Simulation summary

compound, space group, case, theory, A(¹³C) principal value (smallest in magnitude) [MHz], intermediate-magnitude principal value of the ¹³C hyperfine tensor [MHz], ¹³C hyperfine tensor eigenvalue with the largest absolute value [MHz], core polarisation term of the ¹³C isotropic HFCC [MHz]
diamond (C), -, "silicon–vacancy pair (Si_C–V_C), charge +1, spin 1/2, about C2h symmetry, nucleus: C with 3 C at 1.52 to 1.54 Å and 1 Si at 1.98 Å, with the most spin, mean of 2 alike", DFT-HSE06, 48.1, 49.1, 117, -25.5
4H-SiC, P63mc, "Cl on C's site next to interstitial N, 4H polytype, charge -1, spin 1/2, on the hexagonal site of C, about Cs symmetry, nucleus: C with 4 Si at 1.88 to 1.89 Å, 3.54 Å from the atom with the most spin, mean of 2 alike", DFT-HSE06, 23.0, 23.1, 23.7, 0.62